compound & space group & system & method & remark & result \\
\hline
L10 TiGa & - & under biaxial strain of +2.4% in the (001) plane & SevenNet-0 (machine-learned potential) & - & strain energy 5.436 meV/atom; average in-plane normal stress (+ tensile, − compressive) 2.013 GPa \\
BaPbZr2O6 & Pmm2, orthorhombic & under biaxial strain of -3% in the (001) plane & SevenNet-0 (machine-learned potential) & - & strain energy 19.12 meV/atom; average in-plane normal stress (+ tensile, − compressive) -6.021 GPa \\
TiTaW & Imma & -3.6% uniaxial strain along [001] & EAM (force field) & - & strain energy 11.52 meV/atom; uniaxial stress (tension positive) -5.523 GPa \\
CdZnTe2 & Pmn21, orthorhombic & under biaxial strain of +2% in the (001) plane & bond-order (force field) & - & strain energy 6.517 meV/atom; average in-plane normal stress (+ tensile, − compressive) 1.666 GPa \\
WMo3S8 & Imm2, orthorhombic & biaxially strained by -1.5% in the (010) plane, cell otherwise fixed & GFN1-xTB (tight binding) & doubtful: it relaxed to a cell whose proportions differ from the given one's by over 8% & strain energy 5.111 meV/atom; average in-plane normal stress (+ tensile, − compressive) -3.218 GPa \\
HfSnSe4 & - & freestanding sheet, -0.5% equibiaxial in-plane strain & GGA-PBEsol & - & strain energy 0.596 meV/atom; avg. in-plane σ_2D (tension > 0) -0.406 N/m \\
Sb2Te3 & R-3m, rhombohedral & under biaxial strain of -1.5% in the (0001) plane & DFT-LDA & - & strain energy 3.429 meV/atom; average in-plane normal stress (+ tensile, − compressive) -1.183 GPa \\
Li5PS4Cl2 & Amm2 & -0.5% biaxial strain in the (001) plane & PET-OMAD-S (machine-learned potential) & - & strain energy 0.180 meV/atom; average in-plane normal stress (+ tensile, − compressive) -0.329 GPa \\
Hf3ZrTi2N6 & Pm, monoclinic & under biaxial strain of +0.75% in the (001) plane & PET-OMAD-S (machine-learned potential) & - & strain energy 1.457 meV/atom; average in-plane normal stress (+ tensile, − compressive) 2.876 GPa \\
α-Si3N4 & P31c & -0.5% uniaxial strain along [11-20] & GFN1-xTB (tight binding) & - & strain energy 0.217 meV/atom; uniaxial stress (tension positive) -1.188 GPa \\
SnSi7C8 & P3m1, trigonal & +3% uniaxial deformation along [11-20] & SevenNet-l3i5 (machine-learned potential) & - & strain energy 9.454 meV/atom; uniaxial stress (tension positive) 9.053 GPa \\
Si3CSn2 & P3m1, trigonal & under biaxial strain of +1.5% in the (0001) plane & SCAN & - & strain energy 5.252 meV/atom; average in-plane normal stress (+ tensile, − compressive) 2.674 GPa \\
CdHgTe2 & R3m, rhombohedral & +1.5% uniaxial deformation along [0001] & GGA-PBEsol & - & strain energy 1.196 meV/atom; uniaxial stress (tension positive) 0.799 GPa \\
HfTi3O8 & P-4m2, tetragonal & under biaxial strain of +0.5% in the (100) plane & GFN1-xTB (tight binding) & - & strain energy -0.537 meV/atom; average in-plane normal stress (+ tensile, − compressive) -1.029 GPa \\
HfSnS2Se2 & P3m1, trigonal & -0.75% uniaxial deformation along [11-20] & SevenNet-l3i5+D3(BJ) (machine-learned potential) & - & strain energy 0.385 meV/atom; uniaxial stress (tension positive) -0.695 GPa \\
ZrTiS6 & - & freestanding sheet, +1.5% equibiaxial in-plane strain & PET-OMAD-S+D3(BJ) (machine-learned potential) & - & strain energy 3.747 meV/atom; avg. in-plane σ_2D (tension > 0) 1.827 N/m \\